Calculated properties

r2SCAN+rVV10 gives single Mn atom on freestanding pristine graphene (relaxed adsorption geometry) (remark: the spin state depends on the k-mesh) a Hirshfeld atomic spin moment, Mn of 5.47 Bohr magnetons and a spin moment of the whole cell (N↑ − N↓) of 5 Bohr magnetons.

r2SCAN+rVV10 predicts that single Mn atom on freestanding 1T-ZrS2 monolayer with two S vacancies at nearest sites on opposite faces (relaxed adsorption geometry) (remark: the spin state depends on the k-mesh) has a Hirshfeld atomic spin moment, Mn of 4.07 Bohr magnetons and a spin moment of the whole cell (N↑ − N↓) of 3 Bohr magnetons.